Simulation summary

| Compound | Space group | Case | Functional | Remark | Result |
|---|---|---|---|---|---|
| ScGa2AlO6 | R-3 | - | DFT (PBEsol) | without LO-TO splitting | highest Γ-point phonon frequency 683 cm^-1 |
| Pb4S3Te | C2/m | - | DFT (PBEsol) | - | formation energy per atom -0.49 eV atom⁻¹ |
| CdZn2As2 | R-3m | - | rVV10 | without LO-TO splitting | highest Γ-point phonon frequency 184 cm^-1 |
| IrGa | P63/mmc | - | DFT (r2SCAN) | - | density of states within about 0.2 eV of the Fermi energy 0.208 states/eV per atom; Fermi velocity averaged over the Fermi surface 5.690 10⁵ m/s |
| Ca2MgNBi | P4/mmm | - | vdW-DF | - | formation energy per atom -1.04 eV atom⁻¹ |
| AgAuGa2Se4 | I-4 | - | optB88-vdW | - | atomic volume 26.2 Å^3/atom |
| KHg2AlS4 | I222 | 1.5 GPa | DFT (r2SCAN) | without LO-TO splitting | highest Γ-point phonon frequency 448 cm^-1 |
| HgMgZnS2Se | Pm | - | MACE-MPA-0+D3(BJ) (machine-learned potential) | - | VRH shear modulus G 15.03 GPa; E_VRH 41.45 GPa; max. Γ phonon freq. (computed cell) 334.8 cm^-1; HgZn2S2Se–HgMg2S2Se mixing energy (R3m endmembers as reference) 4.804 meV/atom; νH 0.379; vL (polycrystal) 3.892 km s⁻¹ |
| MgAcGeBr | R-3m | at 0.5 GPa | HSE06+D3(BJ) | without LO-TO splitting | highest Γ-point phonon frequency 293 cm^-1 |
| Au2Cu2TiS4 | I-42m | keeping the Ag2Cu2TiS4 lattice | BLYP | - | calculated direct band gap 1.024 eV |
| RaSr2Se3 | P-3m1 | ε_biax = +2% in the (11-20) plane, all other strains zero | vdW-DF2 | - | total energy per atom referenced to zero strain 7.238 meV/atom; half-trace of the in-plane stress tensor (compression negative) 1.595 GPa |
| AgPSe | Pnma | - | PET-OMAD-S (machine-learned potential) | without LO-TO splitting | highest Γ-point phonon frequency 419 cm^-1 |
| ZnPbSb2 | I-42d | - | N12 | - | atomic volume 32.9 Å^3/atom |
| CsLuScF7 | Amm2 | - | TASK | doubtful | directional harmonic mean hole mass ⟨1/mh*⟩⁻¹ 5.074 mₑ |
| K2HfH6 | P-62m | ε_biax = +1.5% in the (0001) plane, all other strains zero | N12-SX | - | calculated VBM–CBM gap 4.99 eV |
| Y2HfIn2 | Immm | - | DFT (PBEsol) | - | ρ(300 K) 60.4 μΩ cm |